Formula, Space group, Case, Functional, Mean distance to the nearest neighbour [Å], Distance between the film's outermost nuclei [Å], Shortest distance between two atoms [Å]
WAu (110), Pm-3m, t_film = 4.5 Å, r2SCAN, 2.699, 3.016, 2.668